{"formula": "C2As2F12N2Te4", "sg": "P21/c, #14", "case": "at 2 GPa", "xc": "r2SCAN+D4", "remark": "doubtful", "hole conductivity effective mass (directional harmonic mean) [m₀]": 2.751}